Compound & Symmetry & Case & Functional & Remark & Result \\
\hline
Cu2CoMnO4 & I-4m2 & +0.5% biaxial strain in the (001) plane & DFT-PBEsol & doubtful & density of states N(E) averaged over approximately EF ± 0.2 eV 0.440 states/eV per atom; spin polarization around the Fermi energy 31.30 % \\
NiIn3 & P63/mmc & - & DFT-PBEsol & - & density of states N(E) averaged over approximately EF ± 0.2 eV 0.523 states/eV per atom; total energy with respect to the Immm structure 167.6 meV atom⁻¹ \\
Sn₂Si₃C₅ & R3m, rhombohedral & - & DFT-r2SCAN & - & density of states N(E) averaged over approximately EF ± 0.2 eV 0.135 states/eV per atom \\
NiCu3 & Pmmm & -3.6% biaxial strain in the (001) plane & DFT-PBE & - & density of states N(E) averaged over approximately EF ± 0.2 eV 0.489 states/eV per atom; mean carrier speed at the Fermi energy 5.194 10⁵ m/s; mean biaxial stress (tension positive) -9.680 GPa \\
copper dialuminide & Fm3̄m, cubic & in the PtAl₂ lattice & WC+SOC & - & density of states N(E) averaged over approximately EF ± 0.2 eV 0.302 states/eV per atom; mean carrier speed at the Fermi energy 11.05 10⁵ m/s \\
HfTi₃CN₃ & R3m, rhombohedral & (0001)-plane biaxial strain: +4.5%, cell clamped out of plane & DFT-r2SCAN & - & density of states N(E) averaged over approximately EF ± 0.2 eV 0.399 states/eV per atom; energy difference ΔE with respect to the unstrained lattice 75.21 meV atom⁻¹; mean biaxial stress (tension positive) 23.74 GPa \\
SnNbSr₂O₆ & P4/mmm, tetragonal & - & DFT-PBE & - & density of states N(E) averaged over approximately EF ± 0.2 eV 0.144 states/eV per atom \\
Pd2Si & P63/mmc & at 6 GPa & optB86b-vdW & - & density of states N(E) averaged over approximately EF ± 0.2 eV 0.434 states/eV per atom \\
Mo₂PS₂ & R3̄m, rhombohedral & - & PBE+D3(BJ) & - & density of states N(E) averaged over approximately EF ± 0.2 eV 0.651 states/eV per atom \\
TaNiGeSi & Pmn21 & - & WC & - & density of states N(E) averaged over approximately EF ± 0.2 eV 0.674 states/eV per atom \\
TiVCN & R3m, rhombohedral & - & RPBE & - & density of states N(E) averaged over approximately EF ± 0.2 eV 0.411 states/eV per atom; mean carrier speed at the Fermi energy 4.380 10⁵ m/s \\
PdZrSi₂ & Pmn2₁, orthorhombic & +2% strain applied along the [001] axis & revTPSS & - & density of states N(E) averaged over approximately EF ± 0.2 eV 0.283 states/eV per atom \\
Sn₂Cu₃Ag₃ & Pm, monoclinic & - & WC & - & density of states N(E) averaged over approximately EF ± 0.2 eV 0.253 states/eV per atom \\
PbSi₃ & P4̄m2, tetragonal & - & DFT-r2SCAN & - & density of states N(E) averaged over approximately EF ± 0.2 eV 0.046 states/eV per atom \\
Ga₄N₃As & P3m1, trigonal & - & DFT (LDA) & doubtful & density of states N(E) averaged over approximately EF ± 0.2 eV 0.106 states/eV per atom \\
Nb₃Sc & P2/m, monoclinic & - & DFT-PBE & - & density of states N(E) averaged over approximately EF ± 0.2 eV 1.385 states/eV per atom \\